DFT results

[r2SCAN with semicore states] InGaZnO4 (amorphous, quench rate = 270 K/ps), O atom (bonded to 2 In and 1 Zn at 1.92 to 2.09 Å), quenched, defect-free, sample ID 5 (remark: such values missed their lab check; a learned potential made the glass): ¹⁷O quadrupolar coupling constant C_Q = 5.30 MHz
[LAK on r2SCAN geometries] amorphous In-Ga-Zn oxide (In:Ga:Zn = 2:1:1), O atom (bonded to 1 In and 2 Ga; 2.85 Å from the defect) at interstitial H (charge -1; as H on metal; nearest metals In at 1.8 Å, Ga at 2.4 Å, In at 2.6 Å, In at 3.2 Å and Zn at 3.4 Å) (remark: such values missed their lab check; a learned potential made the glass; usually not the lowest form at this charge; includes a lasting rearrangement of the glass): ¹⁷O quadrupolar coupling constant C_Q = 6.13 MHz
[r2SCAN with semicore states] amorphous In-Ga-Zn oxide (In:Ga:Zn = 1:1:2), O atom (bonded to 1 In and 2 Ga at 1.87 to 2.26 Å), defect-free, quenched sample 1 (remark: such values missed their lab check; a learned potential made the glass): ¹⁷O quadrupolar coupling constant C_Q = -4.00 MHz
[r2SCAN] amorphous In-Ga-Zn oxide (In:Ga:Zn = 4:1:1), O atom (bonded to 3 In and 1 Ga; 2.99 Å from the defect) at an O vacancy holding one H (charge +1; as H on metal; the missing O was bonded to 3 In and 1 Ga; nearest metals In at 2.2 Å, In at 2.3 Å, Zn at 2.8 Å, In at 2.8 Å and Ga at 3.3 Å) (remark: such values missed their lab check; a learned potential made the glass): ¹⁷O quadrupolar coupling constant C_Q = -2.12 MHz, asymmetry parameter of the nuclear quadrupole interaction = 0.50
[LAK on r2SCAN geometries] a-InGaZnO (In:Ga:Zn = 1:1:4), O atom (bonded to 2 In and 2 Zn; 3.61 Å from the defect) at interstitial H (charge -1; as a hydroxyl; nearest metals Ga at 2.5 Å, Zn at 2.6 Å, Zn at 2.6 Å, In at 2.6 Å and Zn at 2.7 Å) (remark: such values missed their lab check; a learned potential made the glass; it may ionize in a larger cell; metals trap two of the electrons, and in HSE06 such forms are almost never as stable as charge +1): ¹⁷O quadrupolar coupling constant C_Q = 1.74 MHz
[r2SCAN] a-InGaZnO (In:Ga:Zn = 5:1:3), O atom (bonded to 2 In and 1 Ga; 2.85 Å from the defect) at an O vacancy holding two H (charge +2; as one H on metal and a hydroxyl; the missing O was bonded to 2 In and 1 Zn; nearest metals In at 2.0 Å, In at 2.1 Å, Zn at 2.3 Å, In at 3.2 Å and Zn at 3.3 Å) (remark: such values missed their lab check; a learned potential made the glass): ¹⁷O quadrupolar coupling constant C_Q = 4.33 MHz, asymmetry parameter of the nuclear quadrupole interaction = 0.75
[r2SCAN with semicore states] a-InGaZnO (In:Ga:Zn = 1:3:2), O atom (bonded to 3 Ga at 1.84 to 1.88 Å), quenched, defect-free, sample ID 7 (remark: such values missed their lab check; a learned potential made the glass): ¹⁷O quadrupolar coupling constant C_Q = 6.10 MHz
[HSE06 on r2SCAN geometries] amorphous In-Ga-Zn oxide (In:Ga:Zn = 2:2:1), O atom (bonded to 2 In, 1 Ga and 1 Zn at 1.97 to 2.21 Å), defect-free, quenched sample 2 (remark: such values missed their lab check; a learned potential made the glass): ¹⁷O quadrupolar coupling constant C_Q = 1.95 MHz
[r2SCAN with semicore states] a-InGaZnO (In:Ga:Zn = 1:2:1), O atom (bonded to 3 Ga at 1.86 to 1.89 Å), quenched, defect-free, sample ID 4 (remark: such values missed their lab check; a learned potential made the glass): ¹⁷O quadrupolar coupling constant C_Q = 6.06 MHz
[HSE06 on r2SCAN geometries] a-In2O3, O atom (bonded to 3 In; to 4 In without the defect; 2.03 Å from the defect) at an O vacancy (charge +2; the missing O was bonded to 3 In; nearest metals In at 2.1 Å, In at 2.5 Å, In at 3.3 Å, In at 3.4 Å and In at 3.5 Å) (remark: such values missed their lab check; a learned potential made the glass; includes a lasting rearrangement of the glass; the sign means little, as η is near 1): ¹⁷O quadrupolar coupling constant C_Q = -3.89 MHz
[LAK on r2SCAN geometries] amorphous In-Ga-Zn oxide (In:Ga:Zn = 4:2:3), O atom (bonded to 3 In and 1 Zn; 3.54 Å from the defect) at interstitial H (charge -1; as H on metal; nearest metals In at 1.8 Å, In at 2.0 Å, Ga at 2.1 Å, In at 2.6 Å and In at 3.5 Å) (remark: such values missed their lab check; a learned potential made the glass; usually not the lowest form at this charge; the sign means little, as η is near 1): ¹⁷O quadrupolar coupling constant C_Q = -2.58 MHz
[r2SCAN] a-InZnO (In:Zn = 1:3), O atom (bonded to 1 In and 2 Zn; 1.51 Å from the defect) at interstitial H (charge +1; as a hydroxyl; nearest metals Zn at 2.3 Å, Zn at 2.3 Å, Zn at 2.5 Å, Zn at 2.5 Å and In at 2.6 Å) (remark: such values missed their lab check; a learned potential made the glass): ¹⁷O quadrupolar coupling constant C_Q = 3.51 MHz, asymmetry parameter of the nuclear quadrupole interaction = 0.54
[HSE06 on r2SCAN geometries] a-InZnO (In:Zn = 1:1), O atom (bonded to 2 In and 2 Zn; 3.98 Å from the defect) at interstitial H (charge -1; as a hydroxyl; nearest metals In at 2.6 Å, Zn at 2.6 Å, In at 2.6 Å, Zn at 2.7 Å and In at 2.9 Å) (remark: such values missed their lab check; a learned potential made the glass; it may ionize in a larger cell; metals trap two of the electrons, and in HSE06 such forms are almost never as stable as charge +1): ¹⁷O quadrupolar coupling constant C_Q = 2.79 MHz
[LAK on r2SCAN geometries] a-InGaO (In:Ga = 3:1), O atom (bonded to 2 In and 1 Ga at 1.87 to 2.12 Å) (the lower in coupling of 2 such), quenched, defect-free, sample ID 1 (remark: such values missed their lab check; a learned potential made the glass): ¹⁷O quadrupolar coupling constant C_Q = 3.51 MHz
[r2SCAN] a-InGaO (In:Ga = 2:1), O atom (bonded to 2 In and 1 Ga; 3.04 Å from the defect) at an O vacancy (charge 0; the missing O was bonded to 2 In and 1 Ga; nearest metals In at 1.7 Å, In at 1.7 Å, Ga at 2.6 Å, Ga at 3.1 Å and Ga at 3.3 Å) (remark: such values missed their lab check; a learned potential made the glass; it may ionize in a larger cell): ¹⁷O quadrupolar coupling constant C_Q = 4.41 MHz, asymmetry parameter of the nuclear quadrupole interaction = 0.30
[r2SCAN] amorphous In-Ga oxide (In:Ga = 1:5), O atom (neighbours Ga at 1.81 Å (which has 4 O), Ga at 1.97 Å (5 O), In at 2.10 Å (5 O); 2.43 Å from the defect) at interstitial H (charge -1; as H on metal; nearest metals Ga at 1.5 Å, Ga at 2.5 Å, In at 2.5 Å, Ga at 3.0 Å and Ga at 3.2 Å) (remark: such values missed their lab check; a learned potential made the glass; usually not the lowest form at this charge; includes a lasting rearrangement of the glass; the sign means little, as η is near 1): ¹⁷O quadrupolar coupling constant C_Q = 4.75 MHz, asymmetry parameter of the nuclear quadrupole interaction = 0.94